hexagonal NbTi$_9$ in P-6m2, no. 187, +1.5% axial strain in the [0001] direction by PET-MAD-S 1.6 (machine-learned potential) -> volume 17.7 Å³ per atom
orthorhombic Si$_4$TiVZr$_2$ in Pmm2, no. 25, at p = 9 GPa by LAK -> density of states within about 0.2 eV of the Fermi level 0.430 states/eV per atom
hexagonal Al$_3$Nb$_2$Zr$_3$ in P6$_3$/mcm, no. 193 by PET-OMAD-S (machine-learned potential) -> elastic constant C44 44.50 GPa, Poisson's ratio (Hill average) 0.323, longitudinal speed of sound in a polycrystal 5.336 km/s, transverse speed of sound in a polycrystal 2.731 km/s, elastic Debye temperature 342.5 K
hexagonal MoN$_2$Ta in P-6m2, no. 187 by RPBE -> density of states within about 0.2 eV of the Fermi level 0.593 states/eV per atom, mean Fermi velocity 3.198 10⁵ m/s
monoclinic Cr$_2$P$_2$Pt$_3$ in C2/c, no. 15 by PBE -> volume 15.3 Å³ per atom
orthorhombic ordered Ga$_{0.75}$Al$_{0.25}$P$_{0.5}$As$_{0.5}$ in Pmm2, no. 25, +1% axial strain in the [001] direction by PBE -> energy relative to the unstrained cell 0.544 meV/atom, uniaxial stress, positive in tension 0.843 GPa
rhombohedral MnNbTaV$_3$ in R3m, no. 160, +2% biaxial strain parallel to (0001) by WC -> density of states within about 0.2 eV of the Fermi level 0.539 states/eV per atom
WO3 in P-421m, +1.5% uniaxial strain along [110], other dimensions held by PBEsol -> energy relative to the unstrained cell 2.481 meV/atom, uniaxial stress, positive in tension 3.646 GPa